Simulation summary

According to DFT (r2SCAN), Mg on In's site next to N on O's site in bixbyite In2O3 (Ia-3) (charge +2, C1 symmetry, local vibrational mode: the highest of 2, mainly a stretch of O-N) has a share of the mode's kinetic energy (on the defect's N) of 0.54, a share of the mode's kinetic energy (on an O 1.26 Å from the defect's N) of 0.46 and an angle of the motion from a ⟨110⟩ direction (for the defect's N) of 6 degrees.
According to LDA on PBEsol geometries, a-Ru₅₀Ti₅₀ (prepared by the melt-quenching technique) (remark: a learned potential made the glass) has a density of states at the Fermi level of 0.82 states/(eV atom).
According to ωB97M-V//r²SCAN+rVV10, the etch step (*O)2SiF2 + HCl(g) + H2O(g) → (*O)SiClF2 + *OH + H2O(g) (HCl breaking the Si-O back bond, with H2O as the proton's relay; once the site has reacted with 1 HF) on hydroxylated α-cristobalite SiO₂(101) with 4.9 single silanols per nm² (A = 1.63 nm² per surface cell) (remark: not checked against measurements; a proton is already shared or passed in the adsorbed state) has a co-adsorption energy of both molecules before reaction (negative if bound) of -0.77 eV.
According to LAK on r²SCAN geometries, an In atom (bonded to 6 O; 2.82 Å from the defect) at an O vacancy with one H 2.3 Å away (charge -1; as H on metal; the missing O was bonded to 4 In; the metals nearest to the vacant site are Ga at 1.6 Å, In at 2.2 Å, In at 2.3 Å, In at 2.6 Å and In at 3.7 Å) in amorphous ternary oxide containing indium and gallium in a mole ratio of 3 to 1 (remark: such values missed their lab check, which had only other elements; a learned potential made the glass; it may ionize in a larger cell; metals trap two of the electrons, and in HSE06 such forms are almost never as stable as charge +1) has a quadrupole coupling C_Q of ¹¹⁵In of 132 MHz.